Computed values

* surface reaction CH3CH2I(ads) → CH2CH2I(ads) + H(ads) on Cp-covered Ru(0001) (1.9 Cp nm⁻²), surface cell area 1.59 nm²: harmonic transition-state theory on RPBE//rev-vdW-DF2 (remark: any barrier to entering the layer is left out; the saddle is mainly another motion than the bond's breaking; may be too fast, as any rise to the separated fragments isn't counted; a reactant or product has no intact minimum; further bonds break past the saddle) log10 of the reaction probability per collision from the gas (300 °C, if the layer doesn't block it) -4.0
* surface reaction WO2Cl2(ad) → WOCl2(ad) + O(ad) on the Si termination of tetragonal WSi2(112) in the presence of preadsorbed Si (14.5 atoms per nm²), surface cell area 1.24 nm²: harmonic transition-state theory on RPBE//rev-vdW-DF2 (remark: the saddle has no imaginary mode on a rigid slab; the search may have missed a lower arrangement of the layer; the saddle is mainly another motion than the bond's breaking; may be too fast, as any rise to the separated fragments isn't counted) log10 of the reaction probability per collision from the gas (300 °C) -4.7
* the reaction Ir(cod)(Cp)* → Ir(cod)* + (Cp)* on Ir(111) precovered with 5.6 CO per nm², 1.61 nm² cell, cod: 1,5-cyclooctadiene: harmonic transition-state theory on rev-vdW-DF2 (remark: this method missed its lab check on clean surfaces' barriers; the path may rise further; any barrier to entering the layer is left out; only an estimate, as no saddle converged; may be too fast, as any rise to the separated fragments isn't counted) log10 of the reaction probability per collision from the gas (300 °C, if the layer doesn't block it) -1.3
* decomposition of adsorbed Mo(CO)6 to adsorbed Mo(CO)5 and adsorbed CO on Mo(321) with 10.8 preadsorbed O atoms per nm², surface cell area 1.67 nm²: harmonic transition-state theory on RPBE//rev-vdW-DF2 (remark: the layer rearranges into a higher form than its reference, and a lower one may exist; any barrier to entering the layer is left out; may be too fast, as any rise to the separated fragments isn't counted) log10 of the reaction probability per collision from the gas (300 °C, if the layer doesn't block it) -32.6
* loss of one Cl atom from adsorbed RhCl(CO)2 to the Rh(111) surface, leaving Rh(CO)2* and Cl*, at a C2H5 precoverage of 5.0 per nm², surface cell area 1.01 nm²: harmonic transition-state theory on RPBE//rev-vdW-DF2 (remark: may be too fast, as any rise to the separated fragments isn't counted) log10 of the reaction probability per collision from the gas (300 °C, if the layer doesn't block it) -7.6
* reaction Cu(iPr-amd)* → Cu(CH3CH(CH2)NC(CH3)NCH(CH3)CH3)* + H* on Al-terminated θ-CuAl2(001) precovered with 16.4 H per nm², 1.83 nm² cell, iPr-amd: N,N'-diisopropylacetamidinate: harmonic transition-state theory on rev-vdW-DF2 (remark: this method missed its lab check on clean surfaces' barriers; the surface itself rearranges; the layer rearranges into a higher form than its reference, and a lower one may exist; may include a further rebuilding of the surface; any barrier to entering the layer is left out; may be too fast, as any rise to the separated fragments isn't counted) log10 of the reaction probability per collision from the gas (300 °C, if the layer doesn't block it) 0.0
* the reaction MoO2Br2* → MoOBr2* + O* on Si-terminated tetragonal MoSi2(112) precovered with 4.0 N(CH3)2 per nm², 1.24 nm² cell: harmonic transition-state theory on r2SCAN+rVV10//rev-vdW-DF2 (remark: the same calculation in rev-vdW-DF2 missed its lab check on clean surfaces' barriers; the surface itself rearranges; any barrier to entering the layer is left out; may be too fast, as any rise to the separated fragments isn't counted) log10 of the reaction probability per collision from the gas (300 °C, if the layer doesn't block it) 0.0